Simulation summary

| Formula | Space group | Method | Remark | Energy of mixing ΔE$_{mix}$ (reference states: BaPtSn and LaPtSn, both in space group P-6m2) [meV/atom] |
|---|---|---|---|---|
| Ba2LaPt3Sn3 | R32 | WC | doubtful: it includes the strain energy of another functional's geometry | 34.28 |